DFT results

We ran RPBE on HfZrC in Imma (slab: large) and found that its RPBE-calculated oxygen adsorption energy ΔE_O* is -3.113 eV.

When Ti7Ta8RuC16 in P-1 is calculated with r2SCAN meta-GGA, the calculated density is 10.13 g/cm^3, the signed distance to the hull of all other phases (positive above) is 64 meV/atom, the cohesive energy is 7.79 eV/atom and the DOS at the Fermi level is 0.24 per eV per atom.

We ran r2SCAN+rVV10 on Bi6Cr2O15 in Ccc2 and found that its shear modulus μ is 19 GPa and its modulus of elasticity is 50 GPa.

We ran r2SCAN meta-GGA on Ta54O in P4/mmm (no spin) and found that its calculated density is 16.57 g/cm^3, its cohesive energy is 7.94 eV/atom and its DOS at the Fermi level is 1.13 per eV per atom.